Computed values

Calculations on the lead telluride PbTe3 (space group P4/nmm) with PET-OMAD-S (machine-learned potential) yield a lowest q = 0 optical phonon frequency ν_opt (minus sign if imaginary) of 10.15 cm^-1.

With PET-OMat-S (machine-learned potential), we obtain for intermetallic MoRuNi (space group P21/m) a lowest q = 0 optical phonon frequency ν_opt (minus sign if imaginary) of 136.6 cm^-1.

Calculations on Cd2Zn2S3Se (space group R3m) with GGA-PBEsol yield a lowest q = 0 optical phonon frequency ν_opt (minus sign if imaginary) of 35.03 cm^-1.

Calculations on intermetallic Fe5Co4 (space group I4/mmm) with r²SCAN yield a lowest q = 0 optical phonon frequency ν_opt (minus sign if imaginary) of 144.7 cm^-1.

Calculations on the cesium vanadium chloride CsVCl6 (space group C2/m) with PET-OMAD-S (machine-learned potential) yield a lowest q = 0 optical phonon frequency ν_opt (minus sign if imaginary) of 38.83 cm^-1.

Calculations on TiRh8 (space group I4/mmm) with GGA-PBEsol yield a lowest q = 0 optical phonon frequency ν_opt (minus sign if imaginary) of 141.9 cm^-1.

Calculations on La2CuSi2 (space group C2/m) with GGA-PBEsol yield a lowest q = 0 optical phonon frequency ν_opt (minus sign if imaginary) of 64.61 cm^-1.

With EAM (force field), we obtain for intermetallic FePd3Au (space group C2/c) a lowest q = 0 optical phonon frequency ν_opt (minus sign if imaginary) of 55.47 cm^-1.

With GGA-PBEsol, we obtain for the strontium lanthanum copper arsenide SrLaCu2As2 (space group P-3m1) a lowest q = 0 optical phonon frequency ν_opt (minus sign if imaginary) of 90.42 cm^-1.

Calculations on RbCl2F (space group P4/mmm) with PET-MAD-S 1.6 (machine-learned potential) yield a lowest q = 0 optical phonon frequency ν_opt (minus sign if imaginary) of 64.63 cm^-1.

Calculations on HgSbTeI (space group Cm) with GGA-PBEsol yield a lowest q = 0 optical phonon frequency ν_opt (minus sign if imaginary) of 37.24 cm^-1.

Calculations on HfMn4P2 (space group P42/mnm) with GGA-PBEsol yield a lowest q = 0 optical phonon frequency ν_opt (minus sign if imaginary) of 89.97 cm^-1.

Calculations on intermetallic Ca3Ag2Zn7 (space group R-3m) with GGA-PBEsol yield a lowest q = 0 optical phonon frequency ν_opt (minus sign if imaginary) of 61.69 cm^-1.

Calculations on Cs2NaTiBr6 (space group Fm-3m) with GGA-PBEsol yield a lowest q = 0 optical phonon frequency ν_opt (minus sign if imaginary) of 19.49 cm^-1.

Calculations on the hafnium titanium tantalum germanide HfTiTa2Ge2 (space group I4mm) with PET-OMat-S (machine-learned potential) yield a lowest q = 0 optical phonon frequency ν_opt (minus sign if imaginary) of 87.29 cm^-1.

Calculations on BaIrGeO6 (space group P312) with GGA-PBEsol (remark: not the ground state; doubtful) yield a lowest q = 0 optical phonon frequency ν_opt (minus sign if imaginary) of 85.37 cm^-1.

Calculations on intermetallic Pt2NiCu5 (space group R3m) with PET-OMat-S (machine-learned potential) yield a lowest q = 0 optical phonon frequency ν_opt (minus sign if imaginary) of 34.68 cm^-1.

With GGA-PBEsol, we obtain for CaPdAuGa2 (space group P4/nmm) a lowest q = 0 optical phonon frequency ν_opt (minus sign if imaginary) of 47.99 cm^-1.

With SevenNet-l3i5 (machine-learned potential), we obtain for CsRbHCl (space group R3m) a lowest q = 0 optical phonon frequency ν_opt (minus sign if imaginary) of 46.18 cm^-1.

With SevenNet-0 (machine-learned potential), we obtain for Fe2CoPt3 (space group P2/m) a lowest q = 0 optical phonon frequency ν_opt (minus sign if imaginary) of 15.73 cm^-1.

With EAM (force field), we obtain for intermetallic ZrAu2Al (space group P63/mmc) a lowest q = 0 optical phonon frequency ν_opt (minus sign if imaginary) of 39.95 cm^-1.

With GGA-PBEsol, we obtain for intermetallic Pd5Ag2 (space group C2/c) a lowest q = 0 optical phonon frequency ν_opt (minus sign if imaginary) of 75.09 cm^-1.

With PET-OMat-S (machine-learned potential), we obtain for the cesium silver iridium chloride Cs2AgIrCl6 (space group Fm-3m) a lowest q = 0 optical phonon frequency ν_opt (minus sign if imaginary) of 38.92 cm^-1.

With PET-OMat-S (machine-learned potential), we obtain for the titanium platinum nickel silicide Ti3Pt2NiSi3 (space group P3m1) a lowest q = 0 optical phonon frequency ν_opt (minus sign if imaginary) of 79.50 cm^-1.

Calculations on CdZn2STe2 (space group P3m1) with GGA-PBEsol yield a lowest q = 0 optical phonon frequency ν_opt (minus sign if imaginary) of 34.92 cm^-1.

Calculations on intermetallic Ba4PdAu (space group C2/c) with SevenNet-l3i5 (machine-learned potential) yield a lowest q = 0 optical phonon frequency ν_opt (minus sign if imaginary) of 26.55 cm^-1.

Calculations on NaMgCuF6 (space group P312) with SevenNet-l3i5 (machine-learned potential) yield a lowest q = 0 optical phonon frequency ν_opt (minus sign if imaginary) of 124.7 cm^-1.

Calculations on intermetallic FeNi2 (space group I4/mmm) with EAM (force field) yield a lowest q = 0 optical phonon frequency ν_opt (minus sign if imaginary) of 247.6 cm^-1.

Calculations on TlCdSbBr6 (space group P312) with MACE-MPA-0+D3(BJ) (machine-learned potential) yield a lowest q = 0 optical phonon frequency ν_opt (minus sign if imaginary) of 11.61 cm^-1.

With GGA-PBEsol, we obtain for Sc6Ge2PTe3 (space group C2/m) a lowest q = 0 optical phonon frequency ν_opt (minus sign if imaginary) of 85.59 cm^-1.

Calculations on Sc2PtPdGa4 (space group Amm2) with GGA-PBEsol yield a lowest q = 0 optical phonon frequency ν_opt (minus sign if imaginary) of 84.69 cm^-1.

With MACE-MPA-0 (machine-learned potential), we obtain for Ge3SiC (space group Cm) a lowest q = 0 optical phonon frequency ν_opt (minus sign if imaginary) of 83.60 cm^-1.